DFT results

ScInN₂ in C2 was studied in PET-OMat-S+D3(BJ) (machine-learned potential), where its bulk modulus equals 184 GPa.

B2Nb2SO7 in Cm was studied in MACE-MPA-0 (machine-learned potential), where its bulk modulus equals 127 GPa.